Simulation summary

At the r2SCAN+rVV10, from the optical spectrum level, ScCu2 (I4/mmm) shows a free-carrier plasma energy of 4.71 eV.

At the r2SCAN+rVV10 level, KHgP (P63/mmc) shows a net magnetization of 0.00 Bohr magnetons per atom.

At the r2SCAN+rVV10 level, KIBr2Cl2 (P21/m) shows a V/N of 34.5 Å^3/atom.

At the r2SCAN+rVV10, from the Fermi surface level, Nb2PTe2 (P63/mmc) shows an average plasma frequency ωp of 2.63 eV.

According to r²SCAN, Ti2TcH2 (I4/mmm) has a mass density of 6.35 g/cm³, an energy above the convex hull of competing phases of 19 meV/atom and a N(EF) of 0.27 per eV per atom.

According to r²SCAN, WO2F2 (Fmm2) has an E_f of -2.62 eV per atom.

At the r²SCAN level, Th(CN2)2 (I4/mmm) shows a clamped-ion dielectric permittivity ε(∞) of 4.67.

At the a calculation of effective masses (r2SCAN on HSE06+D3's structure, without spin-orbit coupling) level, LaMg2I7 (P21/m) shows a highest hole effective mass in any crystal direction of 13.05 mₑ, a vertical energy spacing from the valence band edge to the next band below of 0.27 eV, a smallest splitting between the lowest and next conduction bands near the conduction band minimum of 0.03 eV, a minimum splitting between the top two valence bands near the VBM of 0.07 eV, a magnitude of the exchange splitting of the conduction band edge of 0.00 eV and a splitting between the spin-up and spin-down valence band maxima of 0.00 eV.

According to r²SCAN, sodium digermanate (Na2Ge2O5) (P21/c) has an E_f of -1.90 eV per atom.

According to r2SCAN+D4, alpha-zirconium nitride bromide has a smallest principal effective mass of holes of 0.41 mₑ, a highest hole effective mass in any crystal direction of 14.75 mₑ, a vertical energy spacing from the valence band edge to the next band below of 0.50 eV and an average in-plane hole effective mass of 0.57 mₑ.

According to r2SCAN+rVV10, RbPdTlH2 (P-6m2) has a V/N of 21.6 Å^3/atom.

According to r2SCAN+rVV10 with independent particles and HSE06's gap, where absorption reaches 1 per μm, SnSbTe2Cl (R3m) has an E(α = 1 μm⁻¹) of 1.24 eV.